r²SCAN gives As2CaHfO8 (space group I-4m2) a root-mean-square displacement of Ca along one axis at 0 K of 0.042 Å, a root-mean-square displacement of Hf along one axis at 0 K of 0.028 Å, a root-mean-square displacement of As along one axis at 0 K of 0.033 Å and a root-mean-square displacement of O along one axis at 0 K of 0.058 Å.
r2SCAN+U predicts that NiWO4 (nickel tungsten oxide) (space group C2/m) has a root-mean-square displacement of Ni along one axis at 0 K of 0.038 Å, a root-mean-square displacement of W along one axis at 0 K of 0.027 Å and a root-mean-square displacement of O along one axis at 0 K of 0.056 Å.
r2SCAN+U gives MgV(CO3)2 (space group R-3) a root-mean-square displacement of Mg along one axis at 0 K of 0.050 Å, a root-mean-square displacement of V along one axis at 0 K of 0.039 Å, a root-mean-square displacement of C along one axis at 0 K of 0.048 Å and a root-mean-square displacement of O along one axis at 0 K of 0.055 Å.
r2SCAN+U predicts that As2CeMnO8 (space group I-4m2) has a root-mean-square displacement of Ce along one axis at 0 K of 0.031 Å, a root-mean-square displacement of Mn along one axis at 0 K of 0.049 Å, a root-mean-square displacement of As along one axis at 0 K of 0.036 Å and a root-mean-square displacement of O along one axis at 0 K of 0.063 Å.